DFT results

formula, case, theory, remark, result
"Mo(NMe2)4 adsorbed on TiN(111), with a full layer of O in the places of the next N", "not dissociated, surface concentration 1.08E14 cm-2", r2SCAN+rVV10, an idealized termination; a bond of the surface opens, net Bader charge of the adsorbate 0.34 e; ΔΦ -3.05 eV
CF3C(O)O adsorbed on the Rh (111) facet, -, rev-vdW-DF2, -, net Bader charge of the adsorbate -0.58 e; ΔΦ_ads at an area of 1.01 nm² per adsorbate 0.37 eV; highest harmonic wavenumber of the adsorbate 1537 cm-1
SiClF adsorbed on Si-terminated MnP-type RhSi(011) (axes b < a < c), -, rev-vdW-DF2, -, net Bader charge of the adsorbate 0.35 e; ΔΦ_ads at an area of 1.58 nm² per adsorbate 0.18 eV; highest harmonic wavenumber of the adsorbate 821 cm-1
"SiH2Cl2 adsorbed on hydroxylated m-ZrO2(-111), 4.5 bridging OH nm⁻²", "not dissociated, surface concentration 0.75E14 cm-2", r2SCAN+rVV10, "at best metastable, as a reacted form is lower in r2SCAN+rVV10; a bond of the surface opens", net Bader charge of the adsorbate 0.10 e; vacuum energy level shift on adsorption 1.04 eV
TiBr4 adsorbed on the Ir(111)(2×2)-O surface with O in fcc hollows at 1/4 ML, "not dissociated, surface concentration 0.98E14 cm-2", r2SCAN+rVV10, "at best metastable, as a reacted form is lower in r2SCAN+rVV10; a bond of the surface opens", net Bader charge of the adsorbate 0.30 e; ΔΦ -0.03 eV
CHCHCCO adsorbed on the Ru (10-15) facet, -, rev-vdW-DF2, -, net Bader charge of the adsorbate -1.29 e; ΔΦ_ads at an area of 1.35 nm² per adsorbate -0.11 eV; highest harmonic wavenumber of the adsorbate 3000 cm-1
C atom adsorbed on the Al/Ni-terminated (110) surface of NiAl, -, rev-vdW-DF2, -, net Bader charge of the adsorbate -1.85 e; ΔΦ_ads at an area of 0.94 nm² per adsorbate -0.02 eV; highest harmonic wavenumber of the adsorbate 730 cm-1
"Si(NMe2)4 adsorbed on hydroxylated α-Al2O3(0001), with 15.3 bridging OH per nm²", "coverage 0.73 per nm², intact", r2SCAN+rVV10, -, net Bader charge of the adsorbate 0.03 e; vacuum energy level shift on adsorption 0.16 eV